First-principles data

hexagonal Fe3AuC2 in P6/mmm by DFT (PBE) => unit-cell edge length a 5.214 Å, c-axis lattice parameter 2.623 Å